With rev-vdW-DF2, we obtain for cleavage of SiH2Cl2* into SiH2Cl* + Cl* on a NbSi2(10-12) slab terminated by Si and pre-covered by 7.8 CH3 per nm² (1.53 nm² cell) (remark: the surface itself rearranges; the layer rearranges into a higher form than its reference, and a lower one may exist; may include a further rebuilding of the surface) a r(Cl···Si) of the scissile bond in the transition structure of 2.58 Å, a ν‡ (magnitude of the imaginary frequency, fixed slab) of 34 cm^-1, a total net Bader charge of the adsorbed species in the TS geometry of -1.00 e and a ZPE correction to the forward barrier of -0.06 eV.